{"compound": "Pd1 Se2 V1", "space_group": "C2/m", "method": "r2SCAN", "ρ [g/cc]": 7.23, "E_compound − E_competing phases [meV per atom]": 149, "cohesive energy (E_coh) [eV atom⁻¹]": 4.06, "D(EF) [per eV per atom]": 0.67}
{"compound": "Mn6 Nb1 W1", "space_group": "P4/mmm", "method": "r2SCAN", "volume [Å³/atom]": 14.8}
{"compound": "Ba3IrO5", "space_group": "P4/mbm", "method": "r2SCAN", "remark": "the magnetic order is undecided", "largest atom-resolved magnetic moment [μB]": 0.46, "saturation magnetisation μ_0M_s [T]": 0.08, "magnitude of the spin polarization at the Fermi level [%]": 66, "energy of the lowest non-ferromagnetic order relative to the ferromagnetic state [meV per magnetic atom]": 0.0}
{"compound": "Co1 Sc2 Se4", "space_group": "Fd3̄m", "method": "r2SCAN+rVV10", "volume [Å³/atom]": 23.2}
{"compound": "Bi5 Cs1 Fe6 O17", "space_group": "C2", "method": "r2SCAN+rVV10", "ρ [g/cc]": 6.28, "E_compound − E_competing phases [meV per atom]": 143, "cohesive energy (E_coh) [eV atom⁻¹]": 4.59}
{"compound": "LiZn2ScS4", "space_group": "P-3m1", "system": "(01-12) surface", "method": "r2SCAN+rVV10", "surface formation energy [J/m²]": 0.65}
{"compound": "ZnNi2O4", "space_group": "I41/amd", "method": "r2SCAN+U", "volume [Å³/atom]": 9.9}
{"compound": "B1 F1 Mg1 O2", "space_group": "P2₁/c", "method": "G0W0 with the Bethe-Salpeter equation (from r2SCAN)", "lowest zero-momentum exciton energy EX (G0W0/BSE) [eV]": 10.04, "theoretical electron–hole binding energy counted in the optical gap E_opt [eV]": 0.99}
{"compound": "Mo1 Se3", "space_group": "Immm", "method": "r2SCAN+rVV10", "volume [Å³/atom]": 30.6}
{"compound": "C3 Nb3 Y1", "space_group": "Cm", "method": "PBEsol", "E_form [eV atom⁻¹]": -0.58}
{"compound": "Mo8O21", "space_group": "C2", "method": "r2SCAN+U", "E_form [eV atom⁻¹]": -1.88}
{"compound": "Hf1 Pt6 Sc1", "space_group": "Fm3̄m", "method": "r2SCAN", "E_form [eV atom⁻¹]": -1.15}
{"compound": "Mg1 Sb1 Te3", "space_group": "P3̄m1", "system": "spin-restricted", "method": "r2SCAN+rVV10", "ρ [g/cc]": 5.62, "cohesive energy (E_coh) [eV atom⁻¹]": 2.86}
{"compound": "Mo1 N4 Y2", "space_group": "P2₁2₁2₁", "method": "r2SCAN", "ρ [g/cc]": 5.80, "E_compound − E_competing phases [meV per atom]": 85, "cohesive energy (E_coh) [eV atom⁻¹]": 5.99}
{"compound": "N3 Pt1 V4", "space_group": "P6₃/mmc", "system": "spin-restricted", "method": "r2SCAN", "bulk modulus B [GPa]": 306}
{"compound": "Nd2NiPtO6", "space_group": "P21/c", "method": "HSE06", "remark": "4f levels left out", "theoretical min. direct gap [eV]": 3.54}